otherwise H-terminated Si(001)-2×1, band of the umbrella of GeH3 bonded to Ge (one mode per cell) at the reacting site after the step GeH4(g) → GeH3* + H* (at the two atoms of one dimer (bare Ge and bare Ge)), cell covering 2.4 square nanometres | r2SCAN+rVV10 (remark: the product may have lower forms) | vibrational frequency in the harmonic approximation 768 cm^-1 | harmonic frequency of the deuterated isotopologue (D replacing H) 551 cm^-1
β-Si3N4(0001) terminated with 6.0 NH2/nm² and 6.0 NH/nm², etch step (*N)2SiF2 + H2(g) → (*N)SiHF2 + *NH (H2 breaking the Si-N back bond; once the site has reacted with 1 HF; the site also has a dative bond to *NH2), simulation cell with a 1.50 nm² cross-section parallel to the surface | ωB97M-V//r2SCAN+rVV10 (remark: not checked against measurements; other bonds change too) | reaction energy relative to the separated reactants -0.11 eV | energy change of reaction from isolated reactants to product, best site found -0.11 eV